Calculations on the reaction MoCl5 → MoCl4* + Cl* (dissociative adsorption) on unpassivated Cu(100) surface (1.01 nm² cell) with r2SCAN+rVV10 (remark: the saddle may be that of another motion) yield a q_Bader of the reacting Cu atom at the TS of 0.05 e, a q_Bader of the reacting Mo atom at the TS of 1.42 e and a q_Bader of the reacting Cl atom at the TS of -0.55 e.